vdW-DF2 gives InGaSSe (Cm) a hole conductivity effective mass (directional harmonic mean) of 0.206 m_0. GLLB-SC predicts that a sheet of WMoTe4 (C2/m) (3 layers) (remark: doubtful) has a hole conductivity effective mass (directional harmonic mean) of 0.543 m_0. revTPSS predicts that 2H-WTe2 (P63/mmc) has a hole conductivity effective mass (directional harmonic mean) of 0.468 m_0. rev-vdW-DF2 predicts that ordered InTe0.25Se0.25S0.5 (#6) (remark: doubtful: the gap is so narrow that the bands may be inverted) has a hole conductivity effective mass (directional harmonic mean) of 0.172 m_0. DFT (LDA) gives W2CrMoO12 (#8) (remark: doubtful) a hole conductivity effective mass (directional harmonic mean) of 1.657 m_0. DFT-PBEsol predicts that WMoO6 (P4cc) (remark: doubtful) has a hole conductivity effective mass (directional harmonic mean) of 1.810 m_0. PBE+D3(BJ) gives a two-dimensional crystal of ordered GaTe0.5Se0.5 (#186) (3 layers) a hole conductivity effective mass (directional harmonic mean) of 1.472 m_0. DFT-r2SCAN predicts that ordered Mg0.125Cd0.125Zn0.75O (#8) has a hole conductivity effective mass (directional harmonic mean) of 0.760 m_0 and a ΔE_mix vs. Pm CdZn3O4 and Pm MgZn3O4 of 3.587 meV per atom. DFT-PBE gives ordered Na0.5Li0.5Ta0.5Nb0.5O3 (#146) a hole conductivity effective mass (directional harmonic mean) of 2.734 m_0 and a ΔE_mix vs. R3 NaLiNb2O6 and R3 NaLiTa2O6 of 2.529 meV per atom. DFT-PBE predicts that Mg3P2O8 (#166) (remark: doubtful) has a hole conductivity effective mass (directional harmonic mean) of 2.362 m_0. SCAN gives Bi4O4TeSe (#65) (remark: doubtful: the gap is so narrow that the bands may be inverted) a hole conductivity effective mass (directional harmonic mean) of 0.415 m_0. rev-vdW-DF2 gives a two-dimensional crystal of WSSe (#8) (1 layer) a hole conductivity effective mass (directional harmonic mean) of 0.441 m_0. DFT (LDA) gives a two-dimensional crystal of Bi2OS2 (#129) (1 layer) a hole conductivity effective mass (directional harmonic mean) of 0.095 m_0. DFT (LDA) gives ZrGe2Si3N8 (#6) a hole conductivity effective mass (directional harmonic mean) of 1.204 m_0 and a ΔE_mix vs. Pm Ge3Si3N8 and Pm Zr3Si3N8 of 32.25 meV per atom. DFT (LDA) predicts that CsKPdBr4 (Pmmm) (remark: doubtful) has a hole conductivity effective mass (directional harmonic mean) of 3.164 m_0. PBE+D3(BJ) predicts that a two-dimensional crystal of ordered SnSe0.5S1.5 (#164) (1 layer) has a hole conductivity effective mass (directional harmonic mean) of 0.479 m_0. DFT (LDA) predicts that Na3AsSe4 (#114) has a hole conductivity effective mass (directional harmonic mean) of 0.782 m_0. rSCAN predicts that a sheet of Sn2SSe3 (C2/m) (2 layers) has a hole conductivity effective mass (directional harmonic mean) of 0.380 m_0. DFT-r2SCAN predicts that NaLiCO3 (C2/m) (remark: doubtful) has a hole conductivity effective mass (directional harmonic mean) of 2.448 m_0. DFT-PBE predicts that SnGeSc2Sb2S8 (C222) (remark: doubtful: the gap is so narrow that the bands may be inverted) has a hole conductivity effective mass (directional harmonic mean) of 0.097 m_0. DFT-PBE predicts that ordered Ba0.5Sr0.5ZrO3 (#107) (remark: doubtful) has a hole conductivity effective mass (directional harmonic mean) of 1.355 m_0. DFT-PBEsol gives Mg2CdZn3O6 (P31m) a hole conductivity effective mass (directional harmonic mean) of 0.630 m_0, a shear modulus (VRH average) of 37.33 GPa, a Young's modulus (Voigt–Reuss–Hill average) of 102.0 GPa, a highest Γ-point phonon frequency of the simulation cell of 583.6 1/cm, a ΔE_mix vs. P3m1 CdZnO2 and P3m1 MgZnO2 of -9.868 meV per atom and a Poisson's ratio (Hill) of 0.367. DFT-PBEsol gives ordered Cd0.5Mg0.25Zn0.25S0.75Te0.25 (#6) a hole conductivity effective mass (directional harmonic mean) of 0.314 m_0, a shear modulus (VRH average) of 18.14 GPa, a Young's modulus (Voigt–Reuss–Hill average) of 49.13 GPa, a highest Γ-point phonon frequency of the simulation cell of 331.3 1/cm, a ΔE_mix vs. Pm Cd2Zn2S3Te and Pm Cd2Mg2S3Te of -22.14 meV per atom and a Poisson's ratio (Hill) of 0.354. PBE+D3(BJ) predicts that a sheet of GaS (P-6m2) (2 layers) has a hole conductivity effective mass (directional harmonic mean) of 4.316 m_0. DFT-PBEsol predicts that ordered Cd0.5Zn0.5Se0.75S0.25 (#42) has a hole conductivity effective mass (directional harmonic mean) of 0.202 m_0, a shear modulus (VRH average) of 21.50 GPa, a Young's modulus (Voigt–Reuss–Hill average) of 57.69 GPa, a highest Γ-point phonon frequency of the simulation cell of 281.6 1/cm and a ΔE_mix vs. P-4m2 CdZnS2 and P-4m2 CdZnSe2 of 3.475 meV per atom. DFT (LDA) gives ordered Ba0.5Ca0.5MoO4 (#82) (remark: doubtful) a hole conductivity effective mass (directional harmonic mean) of 2.435 m_0. DFT-PBE gives SnHfSiO6 (#3) (remark: doubtful) a hole conductivity effective mass (directional harmonic mean) of 3.040 m_0. r²SCAN+D4 gives MgZnIn4O8 (F-43m) (remark: doubtful) a hole conductivity effective mass (directional harmonic mean) of 1.649 m_0. DFT-r2SCAN predicts that KNa3In4Te8 (P422) has a hole conductivity effective mass (directional harmonic mean) of 0.545 m_0 and a ΔE_mix vs. I4/mcm KInTe2 and I4/mcm NaInTe2 of 3.218 meV per atom. DFT-PBE predicts that Sr2TiPbO6 (P4mm) (remark: doubtful) has a hole conductivity effective mass (directional harmonic mean) of 1.399 m_0. DFT-r2SCAN gives ordered AlP0.8As0.2 (#160) a hole conductivity effective mass (directional harmonic mean) of 0.386 m_0. PBE+D3(BJ) predicts that Sb4S3Te3 (Cm) (remark: doubtful: the gap is so narrow that the bands may be inverted) has a hole conductivity effective mass (directional harmonic mean) of 0.151 m_0.